Simulation summary

amorphous HfSiO4, reaction Si-O + H2O → Si-OH + H-O of one molecule with one Si-O bond, at one 1.62 Å bond picked as typical, with the attacked Si bonded to 4 O, and the leaving O to 2 Si at an angle of 133° to the bond, in the product; r2SCAN+rVV10 (remark: a learned potential made the glass; other bonds change too); partial charge of the attacked silicon from Bader analysis 3.24 e; q_Bader(leaving O) -1.48 e; net Bader charge on the reacting molecule's O -1.45 e; net Bader charge on the transferring H 0.69 e
amorphous SiCN:H with a hydrogen content of 39 at.% (simulation cell Si36N22C28H54), reaction Si-N + H2 → Si-H + H-N of one molecule with one Si-N bond, at one 1.78 Å bond picked as typical, with the attacked Si bonded to 3 N and 1 C, and the leaving N to 3 Si at angles of 120° and 125° to the bond, in the product; r2SCAN+rVV10 (remark: the glass is a bond-switching model); partial charge of the attacked silicon from Bader analysis 2.91 e; q_Bader(leaving N) -2.05 e; QTAIM charge of the molecule's attacking H atom -0.68 e; net Bader charge on the transferring H 0.47 e